Simulation summary

When a B atom (bonded to 3 C, and to N of the surface) of intact adsorbed BMe3 on pristine TiN (100) facet (adsorbed at an areal density of 0.86/nm²) is calculated with r2SCAN ΔSCF on r2SCAN+rVV10 geometries (remark: its lab check passed, but had no case like this; the hole is probably overscreened in this small cell), the B 1s binding energy (referenced to the Fermi level, calibrated to one measured line) is 190.12 eV.